Simulation summary

Compound  Symmetry  System  Functional  Remark  Change of the net moment by a vacancy [μB]
F3 K2 Mn1 O4 S1  Pbcn, orthorhombic  V$_{O}^{×}$  r2SCAN+U  -  0.00
KBa3Sr4Ir4Ta4O24  P-42m  neutral O vacancy  r2SCAN meta-GGA  -  1.12
Ag3GeO4  P-43n  neutral O vacancy  r2SCAN meta-GGA  -  -1.99
Ba2 O6 Pb1 Zr1  R$\bar{3}$, rhombohedral  V$_{O}^{×}$  r2SCAN meta-GGA  -  0.00
N2 Ti1 W1  P6$_3$/mmc, hexagonal  V$_{N}^{×}$  r2SCAN meta-GGA  -  2.44
As2 Se1 Sr2 Th1  P$\bar{3}$m1, trigonal  V$_{Se}^{×}$  r2SCAN meta-GGA  -  1.02
O14 Rh1 Ru3 Tl4  Pmna, orthorhombic  V$_{O}^{×}$  r2SCAN meta-GGA  -  0.01
N4 Si2 Zr1  P$\bar{3}$m1, trigonal  V$_{N}^{×}$  r2SCAN meta-GGA  -  1.06
Sr7Bi2S10  C2  neutral S vacancy  r2SCAN+rVV10  -  0.00
Al2 Ca3 Ge3 O12  Ia$\bar{3}$d, cubic  V$_{O}^{×}$  r2SCAN meta-GGA  -  0.00
LuBi(BO3)2  R-3  neutral O vacancy  r2SCAN meta-GGA  -  0.00
Na4AgAsSe  Imma  neutral Ag vacancy  r2SCAN meta-GGA  unsure  0.00
As3 Ge1 Mg12 N4  Im$\bar{3}$m, cubic  V$_{N}^{×}$  r2SCAN meta-GGA  -  0.00
K1 Mg2 O24 Si8 V4  C2/m, monoclinic  v$_{O}^{×}$  r2SCAN meta-GGA  -  1.6
Au3 Ca8 Si12  P2, monoclinic  V$_{Ca}^{×}$  r2SCAN meta-GGA  -  0.00
Li1 Sc1 Se2  R$\bar{3}$m, rhombohedral  V$_{Se}^{×}$  r2SCAN+rVV10  -  1.05